DFT results

With ωB97M-V/SMD//B3LYP-D4, we obtain for the aqueous oxidation of the Ge-H bond of GeH3-H by peracetic acid with HF (concerted oxidation pathway, 3 extra explicit waters, 1 mol L⁻¹ pre-associated etchant) (remark: this method missed its lab check; probably too high, as this functional overestimates saddles with a long O-O bond) a Gibbs energy of the transition state relative to the separated reactants (Ge-O forms, H-O forms, Ge-H breaks, O-O breaks and H transfer, 25 °C) of 136.3 kJ/mol.

With ωB97M-V/C-PCM//B3LYP-D4, we obtain for the aqueous oxidation of the Ge-H bond of GeH2(GeH3)-H (a cluster model of germanium) by H2O2 with NH3 (3 further explicit waters, etchant at 1 mol/L, its parts already together, one-step oxidation) (remark: this method missed its lab check; probably too high, as this functional overestimates saddles with a long O-O bond) a Gibbs energy of the transition state relative to the separated reactants (Ge-O forms, H-O forms, Ge-H breaks, O-O breaks and H transfer, 25 °C) of 179.0 kJ/mol.

With ωB97M-V/C-PCM//B3LYP-D4, we obtain for Ge-Se bond breaking by H3PO4(aq) in GeSe modeled as a GeH2(OH)-SeGeH3 cluster (3 additional explicit water molecules, 1 M etchant, direct pathway without adduct formation) (remark: this method missed its lab check; no saddle was found, so a constrained structure stands in for it) a free energy of activation (ΔG‡) measured from the separate reactants for replacing the Ge-Se bond with Ge-O at 25 °C of 83.3 kJ/mol.

With PBE0-D3(BJ)/SMD//B3LYP-D4, we obtain for the aqueous cleavage of the Zn-O bond of Zn(OH)(H2O)2-OZn(OH)(H2O)2 (a cluster model of an oxide of In, Ga, Zn or Sn, such as IGZO or ITO) by water (helped by NH3) (3 additional explicit water molecules, 1 M etchant, hydrolysis) (remark: this method missed its lab check; includes the metal's uptake of water; the metal may hold too few waters; forms with a further bridge, which can be much lower, were left out) a ΔG(separated reactants → TS) at 25 °C for Zn–O rupture of 13.9 kJ/mol.

With r²SCAN-D4/SMD//B3LYP-D4, we obtain for the cleavage of the Sn–O bond by aqueous OH⁻ in the Sn(OH)-OSnOH cluster model of SnO (3 additional explicit water molecules, 1 M etchant, hydrolysis) (remark: this method missed its lab check; no saddle was found, so a constrained structure stands in for it; includes the metal's uptake of water; the metal may hold too few waters; forms with a further bridge, which can be much lower, were left out) a ΔG(separated reactants → TS) at 25 °C for Sn–O rupture of -78.4 kJ/mol.